[r²SCAN+D3(BJ)-ATM] Zr3RhCu2Al3 [P31m]: average DOS within approximately ±0.4 eV of the Fermi level = 0.698 states/eV per atom
[rMS-RPBEl] Ag3Hg2In3Te4Se4 [P2] (remark: doubtful: it includes the strain energy of another functional's geometry): formation enthalpy = -0.3 eV atom⁻¹
[DFT-LDA] 12H-cadmium iodide [P-3m1]: formation enthalpy = -1.0 eV atom⁻¹; vs experimental value: CdI2 (phase not stated): formation enthalpy = -48.4 kcal/mol (298 K)
[MS-B86bl] Ag2In5 [I4/mmm], Cd substituting for In (site 2 of 3), 1 in 25: average DOS within approximately ±0.4 eV of the Fermi level = 0.394 states/eV per atom
[r2SCAN meta-GGA] RuAgO3 [Pmmm], neutral Ag vacancy defect (Vac_Ag), supercell of 30 atoms: average outward displacement of the defect's nearest neighbors = 0.255 Å, maximum host-atom displacement = 0.277 Å
[r²SCAN+D4] ordered In0.2Ga0.8N [Imm2], neutral Ga vacancy defect (Vac_Ga) (site 2 of 2), 30-atom cell, μ_i = μ_i(pure element) (remark: doubtful: it includes the strain energy of another functional's geometry): defect formation energy = 7.6 eV
[r2SCAN meta-GGA] Ti5Co2 [P-1], Ta-on-Ti substitution (Ta_Ti) (12-fold site), 1 out of 20: energy of substitution = 0.5 eV
[r2SCAN meta-GGA] Mg2SnZnO4 [Pm], neutral Sn on the Mg site (Sn_Mg) (site 1 of 2), 32-atom cell, μ_i = μ_i(pure element): defect formation energy = 4.1 eV